According to r2SCAN+rVV10, NaLaCd$_2$Te$_2$S$_2$ (No. 166) has a calculated least direct gap of 2.06 eV.

According to r²SCAN, NaLi$_2$PO$_4$ (No. 31) has a formation energy of -2.53 eV/atom.

At the r²SCAN level, wurtzite CdTe (No. 186) shows a bulk modulus of 40 GPa. When CdTe (F-43m) is measured, the bulk modulus is 43.7 GPa.

At the HSE level, In(OH)$_3$ (No. 148) shows a calculated band gap of 4.64 eV. As measured, In(OH)3 (Im-3) has a band gap of 5.17 eV.

According to r2SCAN+rVV10, In$_4$GaAl$_3$Te$_8$I$_4$Br$_4$ (No. 156) has a calculated band gap of 1.19 eV.

At the HSE level, GdLuO$_3$ (No. 148) shows a magnetic moment of 0.00 μB/atom.

At the r²SCAN level, La$_2$BeO$_4$ (No. 14) (temperature: 300) shows a lattice thermal conductivity along c at 300 K by the Boltzmann equation in r2SCAN of 1.91 W/(m K).

At the r²SCAN level, Mg$_5$Ag$_2$Sb$_4$ (No. 35) shows a density of 4.73 g/cm³ and a cohesive energy of 2.57 eV/atom.